Computed values

rev-vdW-DF2 run on SiH₃Cl on Si-terminated CoSi₂(111) with a preadsorbed PF₃ density of 1.8 × 10¹⁴ cm⁻², surface cell area 1.12 nm² finished: Si-H bond length within the adsorbate = 1.49 Å, Si-Cl bond length within the adsorbate = 2.08 Å
rev-vdW-DF2 run on SiH₃Cl on Si-terminated C54 TiSi₂(111) with preadsorbed CH₃ (10.3 nm⁻²), surface cell area 1.36 nm² (remark: the surface itself rearranges; the layer rearranges into a lower form than its reference; the layer has a lower arrangement that the search missed; may include a further rebuilding of the surface) finished: Si-H bond length within the adsorbate = 1.49 Å, Si-Cl bond length within the adsorbate = 2.08 Å